| Crystal | Space group | Case | Theory | Remark | Result |
|---|---|---|---|---|---|
| BaMgAg(100) surface | I4/mmm | 9.4 Å thick film | HSE06 | - | computed energy gap 0.00 eV |
| Cu3Au2Sn | C2 | - | vdW-DF3-opt2 | - | formation energy per atom 0.00 eV per atom |
| ScTaAu8 | P4/m | - | HSE06 | - | bulk modulus B0 160 GPa |
| Fe2IrRh6 | C2/m | - | MACE-MPA-0 (machine-learned potential) | - | frequency of the lowest Γ-point optical mode (negative values denote imaginary frequencies) 95.13 cm-1 |
| Hg2Zn4SeTe5 | P3m1 | neutral O interstitial, 36-atom cell, from the pure elements | HSE06 | doubtful: it includes the strain energy of another functional's geometry | ΔEf -0.10 eV |
| Y5Si3 | Fmmm | - | HISS | - | mean density of states in a window of roughly ±0.4 eV centred on EF 0.732 states/eV per atom |
| Mn3Fe3Ge2 | P-6m2 | Al_{Ge} (site 1 of 2), 1-in-6 replacement | r²SCAN | - | length of lattice vector a 5.329 Å; cell length c 4.260 Å; average distance from the impurity site to the 12 nearest atoms 2.661 Å; ΔV_atom/V_atom 0.371 % |
| V5Au(100) surface | Cmmm | 6.5 Å thick film | HISS | doubtful: it includes the strain energy of another functional's geometry | surface energy per unit area 2.75 J/m² |
| Sc10Ga3Bi3 | P-62m | neutral Sc interstitial, 32-atom cell | GGA-PBEsol | - | mean density of states in a window of roughly ±0.4 eV centred on EF 0.982 states/eV per atom |
| Na3NbSe4 | I-43m | Vac_{Se}⁰, calculated in a cell of 32 atoms | r2SCAN+D3(BJ) | doubtful: the run may have ended in a false, metastable or unconverged electronic or spin state | computed largest spacing between adjacent energy levels near the Fermi level 1.209 eV; computed E_LUMO − E_HOMO 0.000 eV |
| Au2Cu3 | Immm | - | GGA-PBEsol | - | elastic Debye temperature θD 215.4 K |
| FePdNi6 | P-6m2 | Vac_{Ni}⁰ (site 1 of 2), calculated in a cell of 24 atoms | HSE06 | - | maximum site-projected spin moment 3.502 Bohr magnetons |
| Ti2PdZn | F-43m | Mn_{Ti} (next to 4 Pd and 4 Ti), 1-in-16 replacement | PET-OMat-S (machine-learned potential) | - | energy of substitution 0.58 eV |
| VNbO4 | C2/c | - | HSE06 | - | maximum site-projected spin moment 1.622 Bohr magnetons |
| Sr3ScTa2O9 | P-3m1 | K_{Sr} (site 2 of 2), 1-in-6 replacement | rev-vdW-DF2 | - | mean density of states in a window of roughly ±0.4 eV centred on EF 0.146 states/eV per atom |
| ordered W0.25Mo0.75SSe | P-6m2 | Se_{Mo}⁰ (next to 6 S), calculated in a cell of 36 atoms | LDA | doubtful | total magnetization of the cell 0.004 Bohr magnetons; maximum site-projected spin moment 0.001 Bohr magnetons |
| BaZnS2 | P42/m | - | GGA-PBEsol | - | density ρ 3.623 g/cm^3; mean nearest-neighbour (NN) spacing 2.540 Å; length of lattice vector a 6.894 Å; cell length c 5.146 Å; average distance from S to its 2 nearest neighbors 2.357 Å |
| WSSe | Pnma | isolated sheet, layer count 3 | r2SCAN+D3(BJ) | - | cleaving energy 0.48 J/m² |
| HgTl | - | slab model of the (110) surface, ca. 11 Å thick, outermost mercury exchanged for magnesium | HSE03 | - | work function φ 3.70 eV |
| LaTiSb2 | P4/nmm | - | GGA-PBEsol | - | volume per atom 25.6 Å³ per atom |
| RbGaSbH(11-20) surface | P3m1 | 6.5 Å thick film | LDA | - | computed lowest direct bandgap 0.992 eV |
| Zr2VCoCu2 | C2/m | - | r²SCAN | - | formation energy per atom -0.08 eV per atom |
| V3BC | Cmcm | - | LDA | - | mean density of states in a window of roughly ±0.4 eV centred on EF 0.471 states/eV per atom |
| Ga2SiSe(110) surface | I-42d | 6.0 Å thick film | optPBE-vdW | doubtful: it includes the strain energy of another functional's geometry | surface energy per unit area 0.73 J/m² |
| SrRuP2O8 | C2/m | Si substituting for P, 1 in 6 | LDA | - | total magnetization of the cell 6.939 Bohr magnetons; maximum site-projected spin moment 1.482 Bohr magnetons |
| Sr2CdO3(10-10) surface | P-3m1 | 9.2 Å thick film | GGA-PBEsol | - | surface energy per unit area 1.26 J/m² |
| Y2Al(001) surface | Pnma | 14.1 Å thick film | mBEEF | - | mean density of states in a window of roughly ±0.2 eV centred on EF 0.888 states/eV per atom |
| BaLaAuTe3 | P2_1/m | Vac_{Te}⁰ (next to 3 Au, 2 Ba and 1 La), 24 atoms per supercell, pure elements as reference | GGA-PBEsol | - | ΔEf 1.75 eV |
| ordered Ta0.5Nb0.5Ru3 | P4/mmm | - | PET-MAD-S 1.6 (machine-learned potential) | - | volume per atom 14.6 Å³ per atom |
| rubidium pentafluoroantimonate (Rb2SbF5) | Cmcm | (001) facet, 10.2 Å thick film | HISS+SOC | - | computed energy gap 6.07 eV |
| ZrFe2Al | Immm | - | HSE06 | doubtful: the cells may be in different spin or electronic states, so their differences needn't come from the stated change | mean density of states in a window of roughly ±0.4 eV centred on EF 0.449 states/eV per atom; spin polarization around the Fermi energy -52.77 %; maximum site-projected spin moment 3.239 Bohr magnetons |
| Mg4PtSi2(11-20) surface | R-3m | 6.6 Å thick film | HSE06 | doubtful: it includes the strain energy of another functional's geometry | surface energy per unit area 0.95 J/m² |